Computed values

Ti-Co-Pt-Ga compound TiCoPtGa, (100)-oriented slab, about 10 Å thick, with Pb for the outermost Ga | r2SCAN | E_vac − EF 4.25 eV